DFT results

Formula & Space group & System & Theory & Remark & Result & lab value \\
\hline
tetragonal AlYSi(110) surface & I4$_1$md, no. 109 & 7.2 Å film & PET-MAD-S 1.6 (machine-learned potential) & - & surface energy 1.15 J/m² & - \\
orthorhombic CrCsI$_3$ & Pbcn, no. 60 & - & DFT-PBEsol & - & largest spin moment on one atom 3.726 μB & CrCsI3 (β, Pbcn): ordered moment 3.16 μB (for Cr, 1.2 K, neutron diffraction) \\
Mg2ZnCdS3Se & P4/mmm & - & DFT-PBEsol & - & density 4.516 g/cm³; mean distance to the nearest neighbour 2.641 Å; lattice constant a 5.281 Å; lattice constant c 5.294 Å; mean distance from Cd to its 6 nearest neighbours 2.643 Å; mean distance from Zn to its 6 nearest neighbours 2.643 Å & - \\
trigonal Zn$_5$MgSe$_4$Te$_2$(10$\bar{1}$0) surface & P31m, no. 157 & 6.2 Å film & DFT-PBEsol & - & electron affinity 3.50 eV & - \\
Ta7Fe6 & R-3m & (10-11) surface, 4.2 Å film & DFT-PBEsol & - & surface energy 3.35 J/m² & - \\
Nb5WC3 & P3m1 & neutral C interstitial, 36-atom cell, from the pure elements & SOGGA11 & doubtful: it includes the strain energy of another functional's geometry & defect formation energy -1.53 eV & - \\
orthorhombic AlIn$_3$As$_4$ & Amm2, no. 38 & neutral V$_{\mathrm{As}}$ (next to 2 Al and 2 In), 32-atom cell & r2SCAN+D3(BJ) & - & net spin moment of the cell 1 μB; largest spin moment on one atom 0.119 μB & - \\
orthorhombic Al$_3$ZnCu$_4$ & Pmma, no. 51 & In$_{\mathrm{Al}}$ (site 1 of 3), 1 in 12 & PET-OMat-S (machine-learned potential) & - & substitution energy 0.95 eV & - \\
monoclinic SnGe$_3$S$_2$Te$_2$ & Pm, no. 6 & Al$_{\mathrm{Ge}}$ (next to 1 S), 1 in 12 & DFT-HSE06 & - & theoretical widest gap near the Fermi level 0.249 eV; theoretical gap between filled and empty levels 0.000 eV & - \\
Zr2TiCN2 & P3m1 & Hf substituting for Zr (next to 3 C and 3 N), 1 in 8 & vdW-DF-cx & doubtful: it includes the strain energy of another functional's geometry & substitution energy -0.06 eV & - \\
rhombohedral Ni$_3$Co$_2$(10$\bar{1}$1) surface & R$\bar{3}$m, no. 166 & 8.4 Å film & r2SCAN+rVV10 & - & density of states within about 0.2 eV of the Fermi level 1.004 states/eV per atom; spin polarisation near the Fermi level -72.29 %; largest spin moment on one atom 2.101 μB & - \\
Ti$_2$Hf$_3$Se$_{10}$ & - & Ta$_{\mathrm{Hf}}$ (site 2 of 2) in a sheet, 1 in 6 & DFT-HSE06 & - & theoretical widest gap near the Fermi level 0.480 eV; theoretical gap between filled and empty levels 0.000 eV & - \\
orthorhombic Sn$_4$Au$_3$Sr$_2$Ge & C222, no. 21 & Pt$_{\mathrm{Au}}$ (5-fold site), 1 in 9 & DFT-r2SCAN & - & substitution energy -0.88 eV & - \\
monoclinic Zr$_2$MnIn$_2$S$_6$(010) surface & C2/m, no. 12 & 16.3 Å film & r2SCAN+rVV10 & not the ground state & largest spin moment on one atom 4.443 μB & - \\
rhombohedral ZrS$_2$ & R$\bar{3}$m, no. 166 & free-standing 2D crystal, 3 layers & rVV10 & - & cleavage energy 0.36 J/m² & - \\
WAl & - & (001) film, about 11 Å thick, with Ga for the outermost Al & DFT-PBEsol & - & mean distance to the nearest neighbour 2.657 Å; height between the outermost atoms 9.517 Å; distance from a replaced site to the nearest atom of the rest of the film 2.732 Å & - \\